First-principles data

a-HfO2 with OH coverage of 6.7 nm⁻², surface Hf atom (bonded to 7 O, and to Si of the adsorbate; 3.3 Å below the adsorbate-free surface's top heavy atom) beside intact adsorbed SiH2, adsorbed at a surface density of 0.84 × 10¹⁴ per cm² | r2SCAN ΔSCF on r2SCAN+rVV10 geometries (remark: its lab check passed, but had no case like this; one small patch, and a learned potential made the glass; its calibration, in a metal, may not carry over; at best metastable, as a reacted form is lower; a bond of the surface opens; less sure for a transition metal in a compound) | core-level Hf 4f7/2 binding energy (from the vacuum level of the adsorbate-free surface, calibrated to one measured line) 19.96 eV